Simulation summary

- SnZnO₂(001) (#2), 4.4 Å film: HLE16 computed smallest direct gap 3.514 eV
- Zn₃SbI₃ (#6), neutral zinc interstitial, 28-atom cell, from the pure elements: PBEsol formation energy 1.5 eV
- Nb₄WGe₃(101) (#140), 11.4 Å film: vdW-DF2 density of states within about 0.2 eV of the Fermi level 0.556 states/eV per atom
- SrCaPd₄In₂ (#187), neutral indium-on-calcium antisite, 32-atom cell, from the pure elements: PET-OMat-S (machine-learned potential) formation energy 1.0 eV
- Al₂BP₂As(100) (#119), 5.5 Å film: r2SCAN+D4+SOC surface energy 1.1 J/m2
- MnPtCuAl (#216): SevenNet-0 (machine-learned potential) elastic constant C11 155.5 GPa, elastic constant C12 164.0 GPa, elastic constant C44 40.50 GPa
- Hf₂S₃Se (#6), 2D form, 4 layers: optB88-vdW hole mass (harmonic mean over directions) 0.235 m_e
- Ti2RuFe2IrGa2 (P-4m2): LDA magnetic moment 0.0 μB/atom
- La₃Cr₂N₆(101) (#139), 3.7 Å film: PBEsol+DMFT largest lasting moment of a d shell in the paramagnet 1.340 μB, largest instantaneous moment of a d shell 2.110 μB
- In2Al3P4Sb (Cm), neutral P interstitial, 30-atom cell: DD-RSH-CAM computed gap between filled and empty levels 0.811 eV, net spin moment of the cell 1 μB, largest spin moment on one atom 0.238 μB
- TiTa2Ru4Al (R-3m): r2SCAN volume 15 Å³/atom
- Ni₂AgSi(110) (#123), 5.8 Å film: LDA computed band gap 0.0 eV
- CdI2-type HfS₂, sulfur-site silicon, 1 in 18: WC (remark: doubtful: the moment doesn't fit the electron count, so bands are partly filled on this k-mesh) net spin moment of the cell 0.500 μB, largest spin moment on one atom 0.089 μB
- MgBePbGeP₄ (#82): LDA volume 21 Å³/atom
- Ca₂SnO₄ (#55), calcium-site sodium, 1 in 8: PBEsol net spin moment of the cell 0.997 μB, largest spin moment on one atom 0.125 μB
- scheelite-type YVO₄ (#88), oxygen-site hydrogen, 12.5% H: HSE06 computed widest gap near the Fermi level 2.762 eV, computed gap between filled and empty levels 2.762 eV, net spin moment of the cell 1 μB, largest spin moment on one atom 0.783 μB [expt.: undoped YVO4 (I41/amd): band gap 3.5 eV (host of activated phosphor)]